Computed values

Cs3AlGe2O7 [C2/c] by r2SCAN meta-GGA => distance to the next valence band 0.00 eV
Ag5Al2 [P-1] by r2SCAN meta-GGA => absorption of a small sphere in water (400 to 700 nm) 19 μm²/μm³, absorption of a small sphere in water (700 to 1350 nm) 2.9 μm²/μm³
Ba2Ag3ZnAl4 [P-4m2] by r2SCAN meta-GGA => reflectance (450 nm) 48 %, reflectance (550 nm) 66 %, reflectance (633 nm) 66 %, reflectance (650 nm) 66 %
Sc8IrSn2 [C2/m] by r2SCAN meta-GGA => electrons per atom (filled shells, Sc 3d) 1.9, band centre from the Fermi level (filled shells, Sc 3d) -1.48 eV, electrons per atom (filled shells, Ir 5d) 8.1, band centre from the Fermi level (filled shells, Ir 5d) -3.27 eV, electrons per atom (filled shells, Sn 5s) 1.4, band centre from the Fermi level (filled shells, Sn 5s) -7.99 eV